Simulation summary

r2SCAN gives Mn$_{5}$Ni$_{6}$Al (Immm) a lowest q = 0 optical phonon frequency ν$_{opt}$ (minus sign if imaginary) of 114.4 cm-1. MGGAC gives TaMnIr$_{6}$ (P4/mmm) (spins parallel) a highest spin moment of any atom of 3.696 μB. r2SCAN gives full-Heusler Co$_{2}$FeAl (+0.8% biaxial strain in the (110) plane) a direction-averaged in-plane stress σ$_{ip}$ (positive for tension) of 3.414 GPa. rVV10 gives TiMoReS6 (P3m1) (at 1 GPa) a volume per atom of 18.3 Å³/atom.